DFT results

compound, space group, theory, remark, ΔEf [eV/atom]
CsNaZnO2, #15, LDA, -, -1.55
OsPdSb, F-43m, r²SCAN-L, -, 0.28
ordered Cs0.25K0.25Rb0.5AgTe, #107, r²SCAN+D4, -, -0.71
Ag2CS3, P21/m, LDA, doubtful: it includes the strain energy of another functional's geometry, 0.12